First-principles data

We ran GGA-PBEsol on MgScMoO4 (Imma) and found that its K0 is 180 GPa.
We ran GGA-PBEsol on VRuCoGa (P4mm) and found that its K0 is 213 GPa.
We ran MACE-MPA-0 (machine-learned potential) on BaSrAg2AsSb (Imm2) and found that its K0 is 40 GPa.
We ran GGA-PBEsol on Ca3Ni2Ga4 (C2/m) and found that its K0 is 58 GPa.
When AlIn3Ga2Te6 (Cm) is calculated with PET-OMat-S (machine-learned potential), the K0 is 37 GPa.
We ran SevenNet-0 (machine-learned potential) on SrS3 (Aea2) (remark: doubtful: it relaxed to a cell whose proportions differ from the given one's by over 8%) and found that its K0 is 28 GPa.
We ran PET-OMAD-S (machine-learned potential) on Mg2Cd4Se3S2Te (Cm) and found that its K0 is 50 GPa.
When Ag8Ga (I4/mmm) is calculated with GGA-PBEsol, the K0 is 117 GPa.